DFT-r2SCAN gives NiPtZn2 [I4/mmm] a stiffness coefficient c11 of 244 GPa, a stiffness coefficient c12 of 137 GPa, a stiffness coefficient c13 of 166 GPa, a stiffness coefficient c33 of 215 GPa, a stiffness coefficient c44 of 91.5 GPa and a stiffness coefficient c66 of 87.9 GPa.
r2SCAN+rVV10 gives C32H36N2 [P-1] a stiffness coefficient c45 of 1.6 GPa, a stiffness coefficient c46 of 0.7 GPa and a stiffness coefficient c56 of 1.4 GPa.